Simulation summary

With BEEF-vdW, we obtain for WIr (Cmmm) a DOS within ~0.4 eV of EF of 0.750 states/eV per atom.
With PBEsol, we obtain for a Cs substitutional on Ba (Cs_{Ba}) in BaPd5 (P6/mmm) (substituted fraction x = 1/6) a DOS within ~0.4 eV of EF of 0.904 states/eV per atom.
Calculations on a Hf substitutional on Lu (Hf_{Lu}) in LuAuAl (P31m) (substituted fraction x = 1/9) with HSE06 yield a DOS within ~0.4 eV of EF of 0.364 states/eV per atom.
Calculations on a neutral vacancy on the Se sublattice (V_{Se}) (site 1 of 3) in NbW3S2Se6 (Imm2) (24-atom supercell) with rVV10 yield a DOS within ~0.4 eV of EF of 0.243 states/eV per atom.
Calculations on a neutral vacancy on the Ti sublattice (V_{Ti}) in TiNi5As (P4/mmm) (28-atom supercell) with PBEsol yield a DOS within ~0.4 eV of EF of 0.398 states/eV per atom.
With r²SCAN, we obtain for a vanadium substitutional on Hf (14-fold site) in Hf4NiGe4 (C2/m) (substituted fraction x = 1/12) a DOS within ~0.4 eV of EF of 0.433 states/eV per atom.
Calculations on S substituting for O (6-fold site) in Ba3LaRu2O9 (P63/mmc) (1 in 18) with PBEsol (remark: doubtful: the moment doesn't fit the electron count, so bands are partly filled on this k-mesh) yield a DOS within ~0.4 eV of EF of 0.376 states/eV per atom, a spin polarization around the Fermi energy of -42.23 %, a net spin magnetisation per cell of 5.407 μB and a largest atomic spin magnetic moment of 0.798 μB.
Calculations on LaPdTl (P31m) with r2SCAN+rVV10 yield a DOS within ~0.4 eV of EF of 0.609 states/eV per atom.
Calculations on a Lu substitutional on Sc (Lu_{Sc}) (next to 1 In, 12 Ni and 3 Sc) in Sc3Ni8In (P3m1) (doped with 16.7% lutetium) with MS0 yield a DOS within ~0.4 eV of EF of 0.816 states/eV per atom.
With SCAN+rVV10, we obtain for an Al substitutional on Si (Al_{Si}) in ScHf2Si2 (P4/mbm) (substituted fraction x = 1/12) a DOS within ~0.4 eV of EF of 0.780 states/eV per atom.
With TASK, we obtain for Pd3AuP8 (R-3) a DOS within ~0.4 eV of EF of 0.346 states/eV per atom.
Calculations on a Ge substitutional on Sb (Ge_{Sb}) (site 2 of 2) in Y6As2Sb3Bi (P-1) (substituted fraction x = 1/12) with HSEsol yield a DOS within ~0.4 eV of EF of 0.124 states/eV per atom.
Calculations on a Sb substitutional on Sn (Sb_{Sn}) (site 2 of 3) in ordered Sn0.5Ge0.5 (P-1) (substituted fraction x = 1/12) with r2SCAN+SOC yield a DOS within ~0.4 eV of EF of 0.169 states/eV per atom.
Calculations on Au3Ag7In2 (P3m1) with HSE06 yield a DOS within ~0.4 eV of EF of 0.280 states/eV per atom.
With HSE06, we obtain for Te substituting for P (next to 2 P and 2 W) in WP4 (C2/c) (1 in 24) a DOS within ~0.4 eV of EF of 0.149 states/eV per atom.
With PBEsol, we obtain for Mg substituting for Sn in PtCuZn3Sn2 (P63/mmc) (1 in 12) a DOS within ~0.4 eV of EF of 0.259 states/eV per atom.